Calculated properties

formula	space group	method	result
BiTcO4F	C2/m	DFT (r2SCAN)	energy above the ground-state hull 66 meV atom⁻¹; cohesive energy 4.59 eV per atom; ρ 5.43 g/cc; formation energy with SOC -1.547 eV per atom
Ca2Ru2Ga	Immm	DFT (r2SCAN)	σ_abs/V for a small spherical nanoparticle in water at λ = 400–700 nm 15 μm²/μm³; σ_abs/V for a small spherical nanoparticle in water at λ = 700–1350 nm 5.2 μm²/μm³
Cs6BaF8	Fm-3m	r2SCAN + SOC	valence-band spin-splitting energy 0.00 meV; α (VB spin splitting) 0.00 eV Å; magnitude of the conduction-band spin splitting 0.00 meV; spin-splitting strength α in the conduction band 0.00 eV Å
Sr8Mg	I4/mmm	DFT (r2SCAN)	DOS(EF) 1.10 per eV per atom